Simulation summary

According to r²SCAN, for the best-conducting or the mean polarisation, Sr3Pd3CdAs4 (Pmmm) has an energy of the lowest plasmon for the best-conducting or the mean polarisation of 13.40 eV.
According to r²SCAN, for the best-conducting or the mean polarisation, Hf2CN (R-3m) (remark: above a zero of ε1 at 2.31 eV that is too damped to count) has an energy of the lowest plasmon for the best-conducting or the mean polarisation of 22.17 eV.
According to r²SCAN, for the best-conducting or the mean polarisation, gamma-Cu3Sn has an energy of the lowest plasmon for the best-conducting or the mean polarisation of 13.53 eV.
According to r²SCAN, for the best-conducting or the mean polarisation, HfNiP (Pnma) (remark: above a zero of ε1 at 0.78 eV that is too damped to count) has an energy of the lowest plasmon for the best-conducting or the mean polarisation of 20.76 eV.
At the r²SCAN, for the best-conducting or the mean polarisation level, NaCu2S2 (P-3m1) shows an energy of the lowest plasmon for the best-conducting or the mean polarisation of 1.84 eV.
According to r²SCAN, for the best-conducting or the mean polarisation, Nb2CSe2 (P-3m1) (remark: above a zero of ε1 at 0.71 eV that is too damped to count) has an energy of the lowest plasmon for the best-conducting or the mean polarisation of 21.77 eV.
At the r²SCAN, for the best-conducting or the mean polarisation level, MgPdGa (P63/mmc) shows an energy of the lowest plasmon for the best-conducting or the mean polarisation of 14.26 eV.
At the r²SCAN+rVV10, for the best-conducting or the mean polarisation level, K3Li2Bi4 (I4/mmm) shows an energy of the lowest plasmon for the best-conducting or the mean polarisation of 3.95 eV.
At the r²SCAN, for the best-conducting or the mean polarisation level, Ca2In (Pnma) (remark: above a zero of ε1 at 0.80 eV that is too damped to count) shows an energy of the lowest plasmon for the best-conducting or the mean polarisation of 10.73 eV.
At the r²SCAN+rVV10, for the best-conducting or the mean polarisation level, CaIn2Bi (P4/mmm) shows an energy of the lowest plasmon for the best-conducting or the mean polarisation of 11.16 eV.